aqueous-phase Ge–Si bond scission by OH⁻ in the Ge(OSiH3)2(SiH3)-SiH3 model cluster for SiGe under native oxide, 3 additional explicit water molecules, 1 M etchant, associative mechanism by PBE0-D3(BJ)/SMD//B3LYP-D4 (remark: this method missed its lab check; rough, as its top isn't a saddle; ωB97M-V's barriers for Ge and SiGe are far above those from measured etch rates) => Gibbs free energy barrier at 25 °C (largest rise from the reactants or any preceding minimum) 74.6 kJ/mol, decadic logarithm of the Eyring–Polanyi rate per bond in s⁻¹ at 25 °C with etchant at 1 mol dm⁻³ -0.3
Cd–Hf pair (neutral atoms, isolated), lowest state found, referenced to the free atoms by scalar-relativistic MP2 (remark: not checked against measurements; lacks spin-orbit coupling, which matters here) => interaction energy ΔE_int at 1.8 Å 9.909 eV, interaction energy ΔE_int at 2 Å 4.559 eV, interaction energy ΔE_int at 2.2 Å 2.190 eV, interaction energy ΔE_int at 2.4 Å 0.660 eV, interaction energy ΔE_int at 2.6 Å 0.129 eV, interaction energy ΔE_int at 2.8 Å -0.072 eV
SiH3N(CH3)2 adsorbed on the (10-12) facet of NbSi2 with Si as the terminating layer by r²SCAN+rVV10//rev-vdW-DF2 (remark: the same calculation in rev-vdW-DF2 missed its lab check; some starts fell apart, so it may be short-lived) => adsorption energy E_ads (negative = bound) -1.84 eV, reaction energy of formation from gaseous CH4, NH3, SiH4 and H2 0.02 eV
TS1 structure on the aqueous-phase pathway for Zr–O scission of ZrF3-OZr(OH)3 (a molecular model of ZrO2) by the HF2⁻ anion, 3 further explicit waters, etchant at 1 mol/L, a path on which the metal first binds the new group; at this point: Zr-F forms and H transfer by ωB97M-V/SMD//B3LYP-D4 => Zr-O Wiberg bond order (bond to the leaving group) 1.02, net atomic charge of the zirconium centre from intrinsic atomic orbitals 1.87 e, IAO charge on the leaving O -0.84 e, Wiberg bond index of the forming Zr–F bond 0.05
a-In–Ga–Zn–O with cation ratio In:Ga:Zn = 3:1:2, O atom (bonded to 2 In, 1 Ga and 1 Zn; to 1 In, 1 Ga and 1 Zn without the defect; 2.36 Å from the defect) at interstitial H (charge +1; as a hydroxyl; nearest metals Zn at 2.5 Å, Ga at 2.5 Å, In at 2.6 Å, In at 2.8 Å and In at 2.9 Å) by HSE06 on r²SCAN geometries (remark: such values missed their lab check; a learned potential made the glass) => ¹⁷O quadrupole coupling constant (C_Q) 2.71 MHz
ZrCp(NMe2)3 adsorbed on bare amorphous InGaZnO4, adsorbed as the whole molecule, 0.86 per square nanometre by r²SCAN+rVV10 (remark: one small patch, and a learned potential made the glass; at best metastable, as a reacted form is lower in r2SCAN+rVV10) => net atoms-in-molecules (Bader) charge on the adsorbate 0.26 e, adsorption-induced change in vacuum level, ΔE_vac -1.33 eV
β-Si3N4(0001) with 6.0 Cl and 6.0 NH per nm², recoil ejection of Cl from the surface, momentum imparted along the outward normal to the topmost atom, Cl, held to the surface by 1 Cl-Si bond, 1.50 nm² surface cell at 0 K by RPBE on r²SCAN geometries (remark: not checked against measurements) => energy cost of removing a neutral chlorine atom with all atomic positions fixed 4.44 eV
aluminum (Al) in #225, antimony on the aluminum sublattice at the γ_us configuration for (111) slip by 1/6[11-2] by RPBE on r²SCAN geometries (remark: not checked against measurements) => ΔE_seg (site adjacent to the fault plane, nearest position, negative = segregation favored) -0.183 eV
reaction Cu(hfac)(vtms)* → Cu(hfac)* + vtms* on Al-terminated θ-CuAl2(001) precovered with 5.5 CH3 per nm², 1.83 nm² cell, hfac: hexafluoroacetylacetonate, vtms: vinyltrimethylsilane, SiC5H12 by harmonic transition-state theory on rev-vdW-DF2 (remark: this method missed its lab check on clean surfaces' barriers; the saddle has no imaginary mode on a rigid slab; the surface itself rearranges; the layer rearranges into a higher form than its reference, and a lower one may exist; may be too fast, as any rise to the separated fragments isn't counted; further bonds break past the saddle) => log10(reaction probability per collision from the gas) at 300 °C, site blocking by the layer ignored 0.0
aqueous-phase ligand exchange [Ni(H2O)6]²⁺ + C7H5N2⁻ → [Ni(C7H5N2)(H2O)5]⁺ + H2O, ligand, in any protonation state: benzimidazole by r²SCAN-D4/SMD//B3LYP-D4 with no outer waters (remark: the same calculation in ωB97M-V/SMD missed its lab check; the method's mean absolute error on like measurements is 8.8 log units) => log10 of the stability constant at 25 °C 9.7
a-In–Ga–Zn–O with cation ratio In:Ga:Zn = 1:3:2, In atom (with a share of the trapped electrons; neighbours O at 2.20, 2.30 and 2.45 Å; nearest metal Ga at 3.03 Å; 2.65 Å from the defect) at interstitial H (charge -1; as a hydroxyl; nearest metals Zn at 2.4 Å, In at 2.7 Å, In at 2.8 Å, Ga at 2.8 Å and Ga at 3.0 Å) by LAK ΔSCF on r²SCAN geometries (remark: not checked against measurements; a learned potential made the glass; it may ionize in a larger cell; metals trap two of the electrons, and in HSE06 such forms are almost never as stable as charge +1; without the cell's charged background, about 0.2 eV higher per unit of positive charge) => XPS chemical shift ΔE_b of the In 3d level relative to its mean in the defect-free film -0.64 eV
a-SiO2 with a surface Si-CH3 concentration of 4.1 × 10¹⁴ cm⁻², etch step (*O)3Si(CH3) + HF(g) → (*O)2SiF(CH3) + *OH (HF breaking the Si-O back bond), scission of the 1.66 Å bond at the Si with starting bonds Si-O 1.61, 1.64, 1.66 Å and Si-C 1.84 Å, in-plane cell area 1.45 nm² by HSE06-D3(BJ)//r²SCAN+rVV10 with a CCSD(T) cluster correction (remark: not checked against measurements; one patch of a glass that a learned potential made; one site of one small amorphous model) => adsorption energy of the pre-reaction complex (negative if exothermic) -0.37 eV
reaction Rh(acac)(CO)* → Rh(acac)* + CO* on Rh(211), acac: acetylacetonate by rev-vdW-DF2 (remark: this method missed its lab check) => energy barrier for the surface reaction from the adsorbed initial state 0.32 eV
C2H4* → CH2CH* + H* on Ru(10-11) by rev-vdW-DF2 (remark: this method missed its lab check) => energy barrier for the surface reaction from the adsorbed initial state 0.34 eV, E_TS − E(gas-phase reactant) -1.30 eV
2H-tungsten diselenide in #194, N_Se–Va_Se center, 2H polytype, at the measured lattice, charge +1, atom: Se with 3 W at 2.50 to 2.55 Å, 3.2 Å from the defect by r²SCAN ΔSCF (remark: such values missed their lab check, which had only other elements) => Se 3d core-level shift relative to the perfect crystal 0.49 eV, Se 3d BE shift due to initial-state effects, relative to the perfect lattice 0.52 eV, core-hole screening component of the selenium 3d XPS chemical shift vs. the defect-free crystal -0.03 eV
NH3 adsorbed on fluorinated rutile SnO2(110) with 4.7 terminal and 4.7 bridging F per nm², adsorbed as the whole molecule, 0.78 per square nanometre by r²SCAN+rVV10 => net atoms-in-molecules (Bader) charge on the adsorbate 0.23 e, adsorption-induced change in vacuum level, ΔE_vac -0.87 eV
C adatom on Pd(111), carbon coverage of 1.7 nm⁻², most stable position by rev-vdW-DF2 => wavenumber ν̃ of the lowest of three localised carbon vibrations in a static lattice 489 cm⁻¹, C vibrational frequency (second highest of three modes, frozen lattice) 559 cm⁻¹, C vib. freq. (fixed host, max. of 3 modes) 562 cm⁻¹
W(CO)6 adsorbed on monolayer MoS2 (freestanding), adsorbed as the whole molecule, 0.72 per square nanometre by HSE06-D3//r²SCAN+rVV10 (remark: not checked against measurements) => adsorption energy (negative if bound) -0.60 eV
Cu(Me-amd) adsorbed on Cu(111), Me-amd: N,N'-dimethylacetamidinate by rev-vdW-DF2 => vibrational zero-point energy change accompanying adsorption 0.07 eV, net QTAIM charge on the adsorbate -0.26 e, adsorbate-induced work function change, one adsorbate per 0.9 nm² -1.43 eV, ω_max of the adsorbate (harmonic) 3082 cm⁻¹
clean NiSi(010) slab (Miller indices referred to the Pnma cell with b shortest), surface Ni atom (bonded to 5 Si, and to Ta of the adsorbate; 0.2 Å below the adsorbate-free surface's top heavy atom) beside reacted TaCl5 (split into Cl3Ta (on Ni and Si) and 2 × Cl (on Si)), θ = 0.89 nm⁻² by PBEsol ΔSCF on r²SCAN+rVV10 geometries (remark: its lab check passed, but had no case like this; the thin slab distorts; the surface is metastable, as it has a lower form; other products may be lower) => Ni 2p3/2 binding energy shift relative to the substrate peak -0.15 eV
hydroxylated monoclinic HfO2(-111), with 2.3 terminal OH and 2.3 bridging OH per nm², C atom (in C6H15HfN2; bonded to 3 H and C; C-C 1.51 Å) of the adsorbed product of the step O-Hf(NEtMe)3* → O-Hf(NEtMe)(NMeCHMe)* + HNEtMe (earlier: Hf(NEtMe)4 binds at O-H and loses NEtMe as HNEtMe), coverage 0.76 per nm² by PBEsol ΔSCF on r²SCAN+rVV10 geometries (remark: not checked against measurements; the product may have lower forms) => C 1s XPS chemical shift with respect to C bonded to 3 H and one C in gaseous tetrakis(ethylmethylamido)hafnium -0.54 eV
bare TiN(100), reaction [C6H6N]* + Mo(PhEt)2 → [C6H6N]Mo(PhEt)* + PhEt (Mo(PhEt)2 = bis(ethylbenzene)molybdenum) at a full inhibitor layer of aniline (bound by aniline → C6H6N* + ½ H2; 4.5 per nm²), less one molecule per cell,, 1.78 nm² cell, gas at 10 Pa by transition-state theory on r²SCAN+rVV10 (remark: not checked against measurements; a structure isn't fully relaxed; no saddle was found; the products lie above the transition state; with estimated vibrations) => base-10 logarithm of the reactive sticking coefficient, 250 °C -14.2
Ruddlesden-Popper Sr2TiO4 in which La occupies 1 of the Sr sites and Al occupies 1 of the Ti sites in each 4-formula-unit cell, lowest arrangement found, stress-free, space group Pmm2, the ideal Ruddlesden-Popper cell's axes a ≤ b, single domain at 0 K and fixed strain by LDA (remark: the same calculation in r2SCAN+rVV10 missed its lab check) => smallest principal static dielectric constant ε_s,min 19.2, intermediate principal component of the diagonalized static dielectric tensor 48.5, largest principal component of the total (electronic + ionic) static dielectric tensor 50.3
aluminum- and titanium-doped Pca2_1 Hf0.5Zr0.5O2 with the two dopants on 12.5% and 6.25% of the cation sites respectively and 3.12% of the O sites vacant for charge compensation, stress-free, one Hf13Zr13Al4Ti2O62 SQS, monodomain, 1 = long axis, 3 = polarization direction with fluorite as the nonpolar reference by HSE06 (remark: not checked against measurements; the polar phase is strongly distorted; a more distorted form of the stress-free polar phase is lower) => elastic stiffness constant C11 178 GPa, elastic stiffness constant C22 316 GPa, elastic stiffness constant C33 273 GPa, elastic stiffness constant C23 95 GPa, elastic stiffness constant C13 -1 GPa, elastic stiffness constant C12 79 GPa